Simulation summary

When Ta(110) with subsurface interstitial Cl (Cl coverage of 1.6 atoms/nm², most favorable site at most 2.15 Å beneath the surface) is calculated with RPBE on rescaled rev-vdW-DF2 geometries (remark: the same calculation in rev-vdW-DF2 missed its lab check on pure metals; a host atom moved far off its site), the formation energy of absorbed chlorine from HCl(g) with ½ H₂(g) as byproduct (negative means exothermic) is 2.99 eV and the E − E(Cl on surface) is 5.03 eV.

When an O atom (bonded to 3 Ga; to 1 In and 3 Ga without the defect; 2.64 Å from the defect) at an O vacancy with one H 4.1 Å away (charge -1; as H on metal; the missing O was bonded to 1 In and 2 Ga; the metals nearest to the vacant site are In at 1.6 Å, In at 1.6 Å, In at 2.9 Å, In at 3.2 Å and Ga at 3.5 Å) in indium gallium oxide (amorphous, 2 In per 1 Ga) is calculated with HSE06 on r2SCAN geometries (remark: such values missed their lab check; a learned potential made the glass; metals trap two of the electrons, and in HSE06 such forms are almost never as stable as charge +1), the ¹⁷O C_Q is 3.56 MHz.

When a vanadium substitutional on niobium in NbC in Fm-3m is calculated with PBEsol on r2SCAN geometries (remark: not checked against measurements; the ideal crystal is unstable in this method), the V impurity formation energy, referenced to bulk V and bulk Nb is 0.64 eV.

We ran PBEsol ΔSCF on r2SCAN+rVV10 geometries on a C atom (in C8H20N2Si; bonded to 2 H, N and C; one of 4 alike) of reacted SiH2(NEt2)2 (split into C8H20N2Si (on Ir) and 2 × H (on Ir)) on bare Ir(111) slab (adsorbed at a surface density of 0.63 × 10¹⁴ per cm²) (remark: its lab check passed, but had no case like this; other products may be lower; a charge-transfer final state, so the main line may lie higher) and found that its C 1s core-level binding energy relative to E_F (calibrated against one experimental peak) is 285.79 eV.

We ran hybrid DFT (HSE06) on a defect pair of a boron substitutional on silicon and a phosphorus substitutional on silicon (BSi–PSi) in zircon-type HfSiO₄ (charge -1, spin 1/2, about C1 symmetry, nucleus: Hf with 8 O at 2.11 to 2.27 Å, 3.48 Å from the atom with the most spin) (remark: this charge is never the stable one) and found that its spin density integrated over the atom's Voronoi cell is 0.007 electrons and its d-projected spin magnetization within the atom's PAW sphere is 0.007 electrons.

We ran HSE06-D3(BJ)//r2SCAN+rVV10 on the reaction O-H* + NiCp2 → O-Ni(C5H5)* + CpH (first ligand exchange) on hydroxylated m-HfO₂(-111), OH_t = 2.3 nm⁻² and OH_br = 2.3 nm⁻² (t = terminal, br = bridging) (1.31 nm² surface cell) (remark: not checked against measurements) and found that its energy of adsorption before reaction, with negative values for bound states is -0.97 eV, its reaction energy at the most stable site found, from separated reactants to separated products is -0.10 eV and its product-complex energy relative to the separated reactants (products adsorbed, not yet desorbed) is -0.50 eV.

We ran r2SCAN ΔSCF on r2SCAN+rVV10 geometries on a C atom (in C3H10NOSn; bonded to 3 H and N; one of 2 alike) of the adsorbed product of the step O-SnMe(NMe2)2* + H2O → O-SnMe(NMe2)(OH)* + HNMe2 (earlier: SnMe(NMe2)3 binds at O-H and loses NMe2 as HNMe2) on hydroxylated (0001) slab of wurtzite ZnO (bridging OH: 5.6 nm⁻²) (adsorbed at a surface density of 0.92 × 10¹⁴ per cm²) (remark: not checked against measurements; the slab has an unscreened polarization field; the product may have lower forms) and found that its core-level C 1s binding-energy shift (relative to C bonded to 3 H and N in gaseous SnMe(NMe2)3) is -1.91 eV, its initial-state part of the C 1s shift (relative to C bonded to 3 H and N in gaseous SnMe(NMe2)3) is -0.67 eV and its final-state (screening) part of the C 1s shift (relative to C bonded to 3 H and N in gaseous SnMe(NMe2)3) is -1.24 eV.

When bare 4H-SiC(11-20) with adsorbed BCl₃ (non-dissociative adsorption, θ = 0.93 nm⁻²) is calculated with RPBE-D3//r2SCAN+rVV10 (remark: the same calculation in r2SCAN+rVV10 missed its lab check; at best metastable, as a reacted form is lower in r2SCAN+rVV10), the binding energy to the surface (negative if bound) is -2.89 eV.

When C on Si's site next to interstitial Li in α-quartz SiO2 in P3221 (in its lowest form at each charge) is calculated with DFT (r2SCAN) (remark: not checked against measurements), the defect relaxation volume for q = 0 is 2.1 Å^3.

We ran optB88-vdW//rev-vdW-DF2 on the reaction OH* → H* + O* on Al-terminated NiAl(100) (remark: not checked against measurements) and found that its reaction energy with each species adsorbed separately is -0.58 eV.

When a parallel MgCl₂-on-PtS₂ heterobilayer sliding from the AbC AbC to the AbC BcA configuration (atomic planes listed from the bottom, A/B/C for anions, layers strained to share one in-plane unit cell) is calculated with r2SCAN+rVV10 (remark: not checked against measurements), the sliding barrier relative to AbC BcA stacking is 12.61 meV per unit cell, the sliding barrier per area (out of AbC BcA stacking) is 1.153 meV/Å², the sliding barrier starting from the AbC AbC stacking configuration is 11.47 meV per unit cell and the peak interlayer shear stress (out of AbC BcA stacking) is 274 MPa.

When Hf on Y's site next to a vacancy of O in cubic Y2O3 in Ia-3 (charge +1, on the Y site with 6 O at 2.25 to 2.33 Å) is calculated with DFT (r2SCAN) (remark: the vacancy's electrons may be shared out unevenly), the Bader effective charge of an individual O atom at a distance of 4.6 Å from the defect center is -1.47 e.